Computed values

compound	space group	case	theory	remark	result	measured
orthorhombic YCrFeCoC	Pmmm	-	PBEsol+DMFT	-	largest paramagnetic-state d-shell local moment at long times 1.558 μB; largest instantaneous d-shell magnetic moment 2.385 μB	-
tetragonal Pb$_4$HgS$_3$Se$_2$	I4/mmm	-	PBEsol	-	stiffness matrix element C44 13.21 GPa; ν (Hill average) 0.291; speed of sound (longitudinal, polycrystalline) 3.206 km s⁻¹; speed of sound (shear waves, polycrystal) 1.742 km s⁻¹; Debye temperature (elastic) 195.3 K	-
rhombohedral Sc$_2$AsTe	R$\bar{3}$m	[11$\bar{2}$0] axis strained by +3%, remaining dimensions unchanged	PBEsol	-	density of states within about 0.2 eV of the Fermi energy 0.482 states/eV per atom; mean Fermi velocity ⟨v$_F$⟩ 4.539 10⁵ m/s; ΔE vs. the undeformed cell 8.338 meV per atom; σ$_{uniaxial}$ (tensile > 0) 3.941 GPa	-
trigonal Hf$_4$TiS$_5$Se$_5$	P3m1	+2% biaxial strain parallel to (0001)	r²SCAN+D3(BJ)	-	ε$_{zz}$ (z normal to the (0001) plane) -0.930 %	-
Co2NiPd	P21/m	-	PBEsol	-	V/N 12 Å³/atom	-
monoclinic Zn$_3$SeTe$_2$	C2/c	-	MACE-MPA-0 (machine-learned potential)	-	V/N 23 Å³/atom	-
cubic Li$_4$Ta$_3$NbO$_{12}$	Im$\bar{3}$m	-	SevenNet-0 (machine-learned potential)	without LO-TO splitting	ω$_{max}$(Γ) 942 cm^-1	-
tetragonal oxygen	P4$_2$/mnm	P = 4 GPa	sX-LDA	-	extinction coefficient κ (λ = 589 nm) 0.000; extinction coefficient κ (λ = 193 nm) 0.000	-
tetragonal Cs$_2$ZrBr$_5$Cl	I4mm	-	PET-OMAD-S (machine-learned potential)	without LO-TO splitting	ω$_{max}$(Γ) 296 cm^-1	-
rhombohedral Cu$_2$STe	R3m	P = 4.5 GPa	r2SCAN	-	density of states within about 0.4 eV of the Fermi energy 0.652 states/eV per atom	-
Ti3NbAlCo	Amm2	-	r2SCAN	-	density of states within about 0.4 eV of the Fermi energy 0.938 states/eV per atom; spin polarization ratio near the Fermi energy 7.34 %; maximum site-projected spin moment 1.691 μB	-
tetragonal Ni$_2$CoCuIn$_8$	P422	-	PBEsol	-	density of states within about 0.4 eV of the Fermi energy 0.573 states/eV per atom	-
orthorhombic Mg$_3$Y$_3$Hg$_3$TlIn$_2$	Imm2	[010], [001] shear strain component = +2.25%	MACE-MPA-0 (machine-learned potential)	-	ΔE vs. the undeformed cell 0.805 meV per atom; shear component of the stress tensor 0.481 GPa	-
CuYS2	P-4m2	-	vdW-DF2	-	harmonic mean of the directional hole effective masses 1.585 m_e	-
C4H7BrAtNS2	Cc	-	HSE06	-	calculated lowest direct bandgap 3.579 eV; harmonic mean of the directional hole effective masses 5.724 m_e	-
tetragonal FePt$_2$Ni	P4/mmm	-0.75% biaxial strain parallel to (001)	r²SCAN+SOC	-	net spin moment 1.3 μB/atom	-
tetragonal Ti$_2$ZrCo$_3$	P4/mmm	at the lattice parameters of Hf$_2$ZrCo$_3$	LDA	doubtful	net spin moment 0.0 μB/atom	-
Ca2PbO4	I4/mmm	-	r2SCAN	-	harmonic mean of the directional hole effective masses 1.378 m_e	-
tetragonal Pb$_2$HfTiO$_6$	P4/mmm	P4/mmm configuration, 33% heteroatomic pairs	HSE06	-	calculated bandgap energy 2.9 eV	-
rhombohedral ZnAs$_2$Te	R3m	+0.5% biaxial strain parallel to (0001)	LC-ωPBE	-	calculated lowest direct bandgap 4.756 eV	-
monoclinic InSbS$_2$	C2/m	-	PET-OMat-S (machine-learned potential)	without LO-TO splitting	ω$_{max}$(Γ) 318 cm^-1	-
cubic Co$_4$CuIn	F$\bar{4}$3m	-	MACE-MPA-0 (machine-learned potential)	-	G$_H$ 49.64 GPa; Hill-averaged Young's modulus 134.3 GPa; stiffness matrix element C11 211.5 GPa; stiffness matrix element C12 123.1 GPa; stiffness matrix element C44 53.62 GPa; ν (Hill average) 0.353	-
rhombohedral IrNiSi$_4$	R$\bar{3}$m	+0.8% uniaxial strain parallel to [0001]	LDA	-	V/N 14 Å³/atom	-
tetragonal Ca$_2$Cu$_2$BiSb	P$\bar{4}$m2	-	r²SCAN+SOC	-	V/N 24 Å³/atom	-
tetragonal Mn$_3$Ge	I4/mmm	-	r2SCAN	-	net spin moment 0.3 μB/atom	saturation moment per atom 0.23 μB (D0_22, 298 K, composition Mn3.4Ge)
tetragonal MgVF$_6$	I4/mmm	-	r2SCAN	-	net spin moment 0.1 μB/atom	-
LiNbO3-type zinc metastannate	-	+2.4% uniaxial strain parallel to [1$\bar{1}$00]	PET-OMat-S (machine-learned potential)	-	V/N 12 Å³/atom	-
In2Ga2PAs3	F-43m	-	PET-MAD-S 1.6 (machine-learned potential)	-	E − E(Cmm2 ordering) 13.10 meV per atom	-
trigonal Sc$_2$Sn$_3$N$_4$	P$\bar{3}$m1	-	vdW-DF3-opt1	-	V/N 14 Å³/atom	-
tetragonal Ti$_8$Ru$_3$Cu$_5$	P4mm	-	r2SCAN	-	theoretical density 7.251 g cm⁻³; average nearest-neighbor distance ⟨d$_{NN}$⟩ 2.577 angstrom; a-axis lattice constant 4.421 angstrom; c-axis length 11.76 angstrom; average distance from the Ru site to its 14 nearest neighbors 2.807 angstrom	-
tetragonal V$_7$Cu	I4/mmm	-	PBEsol	-	V/N 13 Å³/atom	-
orthorhombic Ca$_5$Sc$_3$	Cmmm	-	PBEsol	-	theoretical density 2.161 g cm⁻³; average nearest-neighbor distance ⟨d$_{NN}$⟩ 3.419 angstrom; a-axis lattice constant 8.287 angstrom; unit-cell parameter b 11.17 angstrom; c-axis length 5.563 angstrom; average distance from the Ca site to the atoms in its nearest-neighbour shell 3.646 angstrom	-